Simulation summary

GaAs (gallium(III) arsenide), C at an interstitial site, minimum-energy configuration at every charge state by HSE06 hybrid DFT (remark: the spin is unsure) → V_rel (q = 0) 14.2 Å³, lower bound over defect orientations of the formation energy change per unit tensile biaxial strain in the (001) plane, defect charge 0 -129 meV/%, (dE_f/dε_∥)_max over orientations, (001) biaxial strain, tension positive, q = 0 37 meV/%, rate of change of the formation energy with uniaxial-stress tensile strain along [110], q = 0, lowest value over orientations -63 meV/%, strain sensitivity of the defect formation energy under [110] uniaxial tensile stress, signed maximum over orientations (q = 0) 58 meV/%